DFT results

Within hybrid DFT (HSE06), Ga5N2P2As (R3m) is found to have an energy of formation of -0.22 eV per atom.
Within hybrid DFT (HSE06), RbKLiTiOF5 (Imm2) is found to have an energy of formation of -3.18 eV per atom.
Within hybrid DFT (HSE06), NbRe4 (I4/mmm) (remark: doubtful: it includes the strain energy of another functional's geometry) is found to have an energy of formation of 0.03 eV per atom.
Ta4AsP3 (Cm) was studied in DFT (r2SCAN), where its energy of formation equals -0.92 eV per atom.
Within PET-OMat-S (machine-learned potential), Sn5S2Te3 (Cm) is found to have an energy of formation of -0.33 eV per atom.
Within r2SCAN+rVV10, PdAuIn2 (P4/mmm) (remark: doubtful: it includes the strain energy of another functional's geometry) is found to have an energy of formation of -0.34 eV per atom.
scheelite-type sodium bismuth tungstate (I-4) was studied in DFT (r2SCAN), where its energy of formation equals -2.16 eV per atom.
Within AM05, LaAuPd2 (R3m) (remark: doubtful: it includes the strain energy of another functional's geometry) is found to have an energy of formation of -0.58 eV per atom.
Ta2CrMn (P4/mmm) was studied in SevenNet-0 (machine-learned potential), where its energy of formation equals -0.19 eV per atom.
PbCO2Cl (C2/m) was studied in DFT (r2SCAN), where its energy of formation equals -1.36 eV per atom.
Within DFT (PBEsol), InAl3P2Sb2 (Cmm2) is found to have an energy of formation of -0.24 eV per atom.
ZnGeTe2 (R3m) was studied in rev-vdW-DF2, where its energy of formation equals -0.19 eV per atom.